amorphous As21Ge5Te74
functional: r²SCAN+rVV10
remark: a learned potential made the glass; this method failed its lab check; its conductivities tend to be low
thermal conductivity (Allen-Feldman, 600 K): 0.129 W/(m·K)

amorphous germanium-tellurium-selenium (50 at.% Ge, 21 at.% Te and 29 at.% Se)
functional: r²SCAN+rVV10
remark: a learned potential made the glass; this method failed its lab check; its conductivities tend to be low
thermal conductivity (Allen-Feldman, 600 K): 0.187 W/(m·K)

a-Si₂₉Al₁₁.₃O₂₉.₃N₃₀.₅
functional: r²SCAN+rVV10
remark: a learned potential made the glass; this method failed its lab check; its conductivities tend to be low
thermal conductivity (Allen-Feldman, 100 K): 0.488 W/(m·K)
thermal conductivity (Allen-Feldman, 150 K): 0.771 W/(m·K)
thermal conductivity (Allen-Feldman, 200 K): 0.985 W/(m·K)
thermal conductivity (Allen-Feldman, 250 K): 1.14 W/(m·K)
thermal conductivity (Allen-Feldman, 400 K): 1.43 W/(m·K)
thermal conductivity (Allen-Feldman, 500 K): 1.52 W/(m·K)

a-Si₁₉.₄P₉.₇Al₃.₂O₆₇.₇
functional: r²SCAN+rVV10
remark: a learned potential made the glass; this method failed its lab check; its conductivities tend to be low
thermal conductivity (Allen-Feldman, 600 K): 1.03 W/(m·K)

a-Si:H (73 at.% Si and 27 at.% H, 2.068 g/cm3)
functional: r²SCAN+rVV10
remark: a learned potential made the glass; this method failed its lab check; its conductivities tend to be low
thermal conductivity (Allen-Feldman, 600 K): 0.598 W/(m·K)

amorphous antimony-tellurium-selenium (53 at.% Sb, 26 at.% Te and 21 at.% Se)
functional: r²SCAN+rVV10
remark: a learned potential made the glass; this method failed its lab check; its conductivities tend to be low
thermal conductivity (Allen-Feldman, 600 K): 0.168 W/(m·K)

a-La₂₀.₂Al₁₂Hf₁₀.₇O₃₂N₂₅.₁
functional: r²SCAN+rVV10
remark: a learned potential made the glass; this method failed its lab check; its conductivities tend to be low
thermal conductivity (Allen-Feldman, 100 K): 0.370 W/(m·K)
thermal conductivity (Allen-Feldman, 150 K): 0.498 W/(m·K)
thermal conductivity (Allen-Feldman, 200 K): 0.593 W/(m·K)
thermal conductivity (Allen-Feldman, 250 K): 0.660 W/(m·K)
thermal conductivity (Allen-Feldman, 400 K): 0.767 W/(m·K)
thermal conductivity (Allen-Feldman, 500 K): 0.799 W/(m·K)

a-Al₂₀.₇Ta₁₃.₈O₆₅.₅
functional: r²SCAN+rVV10
remark: a learned potential made the glass; this method failed its lab check; its conductivities tend to be low
thermal conductivity (Allen-Feldman, 600 K): 0.986 W/(m·K)

amorphous germanium-arsenic-tellurium-selenium (28 at.% Ge, 28 at.% As, 23 at.% Te and 21 at.% Se)
functional: r²SCAN+rVV10
remark: a learned potential made the glass; this method failed its lab check; its conductivities tend to be low
thermal conductivity (Allen-Feldman, 100 K): 0.137 W/(m·K)
thermal conductivity (Allen-Feldman, 150 K): 0.145 W/(m·K)
thermal conductivity (Allen-Feldman, 200 K): 0.148 W/(m·K)
thermal conductivity (Allen-Feldman, 250 K): 0.149 W/(m·K)
thermal conductivity (Allen-Feldman, 400 K): 0.151 W/(m·K)
thermal conductivity (Allen-Feldman, 500 K): 0.152 W/(m·K)

a-Al₁₉.₄Si₁₇.₂O₆₃.₄
functional: r²SCAN+rVV10
remark: a learned potential made the glass; this method failed its lab check; its conductivities tend to be low
thermal conductivity (Allen-Feldman, 100 K): 0.479 W/(m·K)
thermal conductivity (Allen-Feldman, 150 K): 0.698 W/(m·K)
thermal conductivity (Allen-Feldman, 200 K): 0.857 W/(m·K)
thermal conductivity (Allen-Feldman, 250 K): 0.973 W/(m·K)
thermal conductivity (Allen-Feldman, 400 K): 1.17 W/(m·K)
thermal conductivity (Allen-Feldman, 500 K): 1.24 W/(m·K)

amorphous Si93Zr7 oxynitride with 87% N
functional: r²SCAN+rVV10
remark: a learned potential made the glass; this method failed its lab check; its conductivities tend to be low
thermal conductivity (Allen-Feldman, 600 K): 1.61 W/(m·K)

a-Si₃₁.₆Al₂O₆₆.₃
functional: r²SCAN+rVV10
remark: a learned potential made the glass; the cells have voids; this method failed its lab check; its conductivities tend to be low
thermal conductivity (Allen-Feldman, 600 K): 1.13 W/(m·K)

a-Nb₁₆.₈Hf₁₃.₇O₆₉.₅
functional: r²SCAN+rVV10
remark: a learned potential made the glass; this method failed its lab check; its conductivities tend to be low
thermal conductivity (Allen-Feldman, 600 K): 0.859 W/(m·K)

a-Hf₂₈.₅Al₁₁.₆O₃₀.₅N₂₉.₃
functional: r²SCAN+rVV10
remark: a learned potential made the glass; this method failed its lab check; its conductivities tend to be low
thermal conductivity (Allen-Feldman, 600 K): 0.948 W/(m·K)

a-Sn₂₀.₁Ga₈.₃In₇.₆O₆₄
functional: r²SCAN+rVV10
remark: a learned potential made the glass; this method failed its lab check; its conductivities tend to be low
thermal conductivity (Allen-Feldman, 600 K): 0.894 W/(m·K)

a-B₀.₃₃₃C₀.₆₆₇:H (10 at.% H, 1.807 g/cm3)
functional: r²SCAN+rVV10
remark: a learned potential made the glass; this method failed its lab check; its conductivities tend to be low
thermal conductivity (Allen-Feldman, 600 K): 1.94 W/(m·K)